DFT results

crystal; symmetry; system; functional; result
NbPd2; Immm; at p = 3 GPa; r2SCAN; "longest Nb bond length in the first coordination shell 2.815 Å; volumetric strain -1.374 %"
NbW; Amm2; -0.8% uniaxial strain along [001]; r2SCAN; "longest Nb bond length in the first coordination shell 3.285 Å; strain averaged over the two transverse directions 0.325 %"